SnGeSi<sub>2</sub>O<sub>8</sub> in #5, under biaxial strain of +2.4% in the (100) plane, other dimensions fixed / LDA (remark: doubtful: it relaxed to a cell whose proportions differ from the given one's by over 8%) / m<sub>h</sub>* (harmonic average over directions): 3.010 m_e / E<sub>strained</sub> − E<sub>unstrained</sub>: 3.068 meV per atom / direction-averaged in-plane stress σ<sub>ip</sub> (positive for tension): 1.530 GPa
HfZrGe<sub>2</sub>O<sub>8</sub> in #82, -1% isotropic strain within the (001) plane / PBEsol (remark: doubtful) / m<sub>h</sub>* (harmonic average over directions): 1.393 m_e
MgTa2O6 in P-421m / LDA / m<sub>h</sub>* (harmonic average over directions): 1.998 m_e
MgZn<sub>3</sub>O<sub>4</sub> in #25, -1.5% isotropic strain within the (001) plane / BLYP+D3 (remark: doubtful) / m<sub>h</sub>* (harmonic average over directions): 0.627 m_e
Ca<sub>3</sub>SeTe<sub>2</sub> in #187 / rev-vdW-DF2 / m<sub>h</sub>* (harmonic average over directions): 0.410 m_e / G<sub>VRH</sub>: 26.03 GPa / VRH-averaged elastic modulus E: 64.94 GPa / elastic stiffness constant C<sub>11</sub>: 75.21 GPa / elastic stiffness constant C<sub>12</sub>: 26.22 GPa
WMoO<sub>4</sub> in #8, under 4.5 GPa pressure / LDA / m<sub>h</sub>* (harmonic average over directions): 0.370 m_e
cubic BaTiO<sub>3</sub>, -2% isotropic strain within the (111) plane / PBE / m<sub>h</sub>* (harmonic average over directions): 1.142 m_e / E<sub>strained</sub> − E<sub>unstrained</sub>: 12.93 meV per atom / direction-averaged in-plane stress σ<sub>ip</sub> (positive for tension): -7.840 GPa
InAlO<sub>3</sub> in #160, at the lattice parameters of GaAlO<sub>3</sub> / WC / m<sub>h</sub>* (harmonic average over directions): 4.243 m_e
gamma-Si3N4 in Fd-3m, -0.75% biaxial strain in the (001) plane / PBEsol (remark: doubtful) / m<sub>h</sub>* (harmonic average over directions): 0.767 m_e
WMoSe<sub>2</sub>Te<sub>2</sub> in #187 / LDA (remark: doubtful) / m<sub>h</sub>* (harmonic average over directions): 0.899 m_e
ordered Ba0.5Sr0.5HfO3 in P4/mmm, no. 123, +1% [001] uniaxial strain / r2SCAN (remark: doubtful) / m<sub>h</sub>* (harmonic average over directions): 1.273 m_e
BaAg<sub>2</sub>GeS<sub>4</sub> in #121, +1% isotropic strain within the (001) plane / PBEsol / m<sub>h</sub>* (harmonic average over directions): 0.476 m_e / E<sub>strained</sub> − E<sub>unstrained</sub>: 1.275 meV per atom / direction-averaged in-plane stress σ<sub>ip</sub> (positive for tension): 0.949 GPa
Sn<sub>2</sub>SSe<sub>3</sub>, freestanding sheet / PBE / m<sub>h</sub>* (harmonic average over directions): 0.365 m_e
BaCaTi<sub>2</sub>O<sub>6</sub> in #44, under biaxial strain of +2% in the (100) plane, other dimensions fixed / PBEsol / m<sub>h</sub>* (harmonic average over directions): 1.359 m_e / E<sub>strained</sub> − E<sub>unstrained</sub>: 8.573 meV per atom / direction-averaged in-plane stress σ<sub>ip</sub> (positive for tension): 5.657 GPa
NaLiAg<sub>2</sub>In<sub>4</sub>S<sub>8</sub> in #5, +3% isotropic strain within the (001) plane / PBEsol / m<sub>h</sub>* (harmonic average over directions): 0.455 m_e / E<sub>strained</sub> − E<sub>unstrained</sub>: 9.404 meV per atom / direction-averaged in-plane stress σ<sub>ip</sub> (positive for tension): 2.097 GPa
KMgSb in P4/nmm, -4.5% biaxial strain in the (001) plane, other dimensions held / PBEsol / m<sub>h</sub>* (harmonic average over directions): 0.455 m_e
BiAsSe<sub>2</sub>Te, freestanding sheet, ε<sub>biax</sub> = +2% in plane / TPSS (remark: doubtful) / m<sub>h</sub>* (harmonic average over directions): 0.700 m_e
Al<sub>4</sub>AsP<sub>3</sub> in #215 / LDA / m<sub>h</sub>* (harmonic average over directions): 0.313 m_e / G<sub>VRH</sub>: 45.65 GPa / VRH-averaged elastic modulus E: 116.5 GPa / elastic stiffness constant C<sub>11</sub>: 127.6 GPa / elastic stiffness constant C<sub>12</sub>: 65.98 GPa
Li2H6SeSO10 in P1, no. 1, -0.8% (010) biaxial strain / r2SCAN+D3(BJ)-ATM (remark: doubtful: this method may have relaxed the cell to another structure than the given one) / m<sub>h</sub>* (harmonic average over directions): 4.044 m_e / E<sub>strained</sub> − E<sub>unstrained</sub>: 0.242 meV per atom / direction-averaged in-plane stress σ<sub>ip</sub> (positive for tension): -0.522 GPa
CdZn<sub>3</sub>S<sub>4</sub> in #8, under 12 GPa pressure / PBE / m<sub>h</sub>* (harmonic average over directions): 0.465 m_e
Ba<sub>3</sub>SrTa<sub>2</sub>O<sub>9</sub> in #194, -1.6% isotropic strain within the (10-10) plane / PBEsol / m<sub>h</sub>* (harmonic average over directions): 2.501 m_e / E<sub>strained</sub> − E<sub>unstrained</sub>: 4.548 meV per atom / direction-averaged in-plane stress σ<sub>ip</sub> (positive for tension): -2.615 GPa
Sr<sub>3</sub>Ti<sub>2</sub>HfO<sub>9</sub> in #123 / revPBE+U / m<sub>h</sub>* (harmonic average over directions): 1.528 m_e
Ga<sub>2</sub>CS in #160, uniaxial [0001] strain of +2%, laterally clamped / MS2 / m<sub>h</sub>* (harmonic average over directions): 0.283 m_e / E<sub>strained</sub> − E<sub>unstrained</sub>: 2.213 meV per atom / uniaxial stress (+ tensile, − compressive): 2.323 GPa
NaBiSn<sub>2</sub>O<sub>6</sub> in #99 / PBE / m<sub>h</sub>* (harmonic average over directions): 1.074 m_e
Ge<sub>2</sub>SSe in #31 / LDA / m<sub>h</sub>* (harmonic average over directions): 0.309 m_e
SnPbSi<sub>2</sub>O<sub>8</sub> in #44, under 5 GPa pressure / SCAN / m<sub>h</sub>* (harmonic average over directions): 1.450 m_e
AlF<sub>3</sub> in #221, -1% isotropic strain within the (001) plane / vdW-DF-cx (remark: doubtful) / m<sub>h</sub>* (harmonic average over directions): 2.622 m_e
KLuTi<sub>2</sub>O<sub>6</sub> in #38 / PBEsol / m<sub>h</sub>* (harmonic average over directions): 1.548 m_e
Pb<sub>3</sub>ZrSn<sub>2</sub>O<sub>9</sub> in #123 / PBEsol / m<sub>h</sub>* (harmonic average over directions): 1.645 m_e
Ga<sub>6</sub>PAs<sub>5</sub> in #156, at the lattice parameters of Al<sub>6</sub>PAs<sub>5</sub> / PBEsol / m<sub>h</sub>* (harmonic average over directions): 0.082 m_e
K2SeBr6 in Fm-3m, -2% uniaxial strain along [111] / r2SCAN (remark: doubtful) / m<sub>h</sub>* (harmonic average over directions): 1.052 m_e
orthorhombic NaBF<sub>4</sub> / PBE (remark: doubtful) / m<sub>h</sub>* (harmonic average over directions): 7.462 m_e